Simulation summary

| Formula | Case | Functional | Highest Hirshfeld spin population on one cyclopentadienyl ligand | Hirshfeld spin on Br |
|---|---|---|---|---|
| gaseous LaCp2Br⁺ | doublet, cation of: bromobis(cyclopentadienyl)lanthanum | ωB97X-D3(BJ) | 0.83 | 0.12 |